Simulation summary

Calculations on neutral oxygen in an interstitial position in CaMg14Zr in No. 123 (32-atom cell) with DFT-r2SCAN yield a mean density of states in a window of roughly ±0.4 eV centred on EF of 0.520 states/eV per atom.
With DFT-HSE06, we obtain for gold-site zinc (next to 1 Au, 4 Bi, 4 Cu and 1 Sn) in Au2Cu2SnBi in No. 107 (1 in 10) a mean density of states in a window of roughly ±0.4 eV centred on EF of 0.299 states/eV per atom.
With DFT (LDA), we obtain for Ca2PdPtIn in C2 a mean density of states in a window of roughly ±0.4 eV centred on EF of 0.408 states/eV per atom.
With r2SCAN-L, we obtain for P substituting for Sb (6-fold site) in InSb-IV in Cmcm (1 in 12) a mean density of states in a window of roughly ±0.4 eV centred on EF of 0.329 states/eV per atom.
With DFT (LDA), we obtain for CaNiSi3 in No. 107 a mean density of states in a window of roughly ±0.4 eV centred on EF of 0.285 states/eV per atom.
With DFT-r2SCAN, we obtain for ruthenium-site palladium in La4RuZn2 in No. 12 (1 in 4) a mean density of states in a window of roughly ±0.4 eV centred on EF of 0.863 states/eV per atom.
With BEEF-vdW, we obtain for Y5ScCu4 in No. 123 a mean density of states in a window of roughly ±0.4 eV centred on EF of 1.009 states/eV per atom.
With DFT-r2SCAN, we obtain for TiNb2Ru6Al3 in No. 139 a mean density of states in a window of roughly ±0.4 eV centred on EF of 0.475 states/eV per atom.
Calculations on RuPt4NiSi4 in No. 6 with BLYP yield a mean density of states in a window of roughly ±0.4 eV centred on EF of 0.424 states/eV per atom.
Calculations on a neutral aluminum-site vacancy (site 1 of 2) in In2Al2N3P in No. 156 (32-atom cell) with DFT-PBEsol yield a mean density of states in a window of roughly ±0.4 eV centred on EF of 0.189 states/eV per atom.
Calculations on Fe3Pd5 in No. 65 with LAK yield a mean density of states in a window of roughly ±0.4 eV centred on EF of 0.604 states/eV per atom, a degree of spin polarisation around EF of -63.11 % and a largest local magnetic moment (spin contribution) of 3.406 Bohr magnetons.
Calculations on nickel-site zirconium in NiAl2O4 in No. 141 (1 in 4) with DFT-PBEsol yield a mean density of states in a window of roughly ±0.4 eV centred on EF of 0.311 states/eV per atom, a degree of spin polarisation around EF of -99.57 %, a total magnetization of the cell of 4 Bohr magnetons and a largest local magnetic moment (spin contribution) of 1.225 Bohr magnetons.
Calculations on Sb substituting for Sn in Zr5Sn3Si in P63/mcm (1 in 12) with HISS yield a mean density of states in a window of roughly ±0.4 eV centred on EF of 0.414 states/eV per atom.
With r2SCAN+SOC, we obtain for ScNbC2 in No. 194 a mean density of states in a window of roughly ±0.4 eV centred on EF of 0.248 states/eV per atom.
With r2SCAN+SOC, we obtain for gold-site zirconium in NbAu2 in No. 191 (5.56% Zr) a mean density of states in a window of roughly ±0.4 eV centred on EF of 0.589 states/eV per atom.
Calculations on Ge substituting for Se (site 1 of 4) in TaSe2 in P-6m2 (1 in 24) with optB88-vdW yield a mean density of states in a window of roughly ±0.4 eV centred on EF of 0.659 states/eV per atom.
Calculations on TaRhCu2 in No. 119 with DFT-r2SCAN yield a mean density of states in a window of roughly ±0.4 eV centred on EF of 0.557 states/eV per atom.
Calculations on a neutral Nb vacancy in ZnNbF6 in R-3 (32-atom cell) with DFT-r2SCAN yield a mean density of states in a window of roughly ±0.4 eV centred on EF of 0.785 states/eV per atom.
With r2SCAN+rVV10, we obtain for Ca3LaNi8 in No. 160 a mean density of states in a window of roughly ±0.4 eV centred on EF of 0.743 states/eV per atom.
Calculations on a neutral tin-site vacancy (7-fold site) in Co3Sn7 in No. 229 (40-atom cell) with SCAN+rVV10 yield a mean density of states in a window of roughly ±0.4 eV centred on EF of 0.430 states/eV per atom.
Calculations on neutral oxygen in an interstitial position in CsNaHgF6 in No. 149 (27-atom cell) with DFT-r2SCAN yield a mean density of states in a window of roughly ±0.4 eV centred on EF of 0.397 states/eV per atom.
Calculations on V3Te2Se4 in No. 8 with rev-vdW-DF2 yield a mean density of states in a window of roughly ±0.4 eV centred on EF of 0.611 states/eV per atom and a ΔE_mix vs. C2/m VTe2 and C2/m VSe2 of -3.540 meV per atom.
Calculations on neutral aluminum on the arsenic site (site 2 of 2) in GaAl2N2As in No. 1 (24-atom cell) with r2SCAN+SOC yield a mean density of states in a window of roughly ±0.4 eV centred on EF of 0.097 states/eV per atom.
With OFR2, we obtain for neutral chromium on the tantalum site (site 1 of 3) in Ta2CrC3 in No. 164 (48-atom cell) a mean density of states in a window of roughly ±0.4 eV centred on EF of 0.382 states/eV per atom, a degree of spin polarisation around EF of 24.54 %, a total magnetization of the cell of 20.13 Bohr magnetons and a largest local magnetic moment (spin contribution) of 2.368 Bohr magnetons.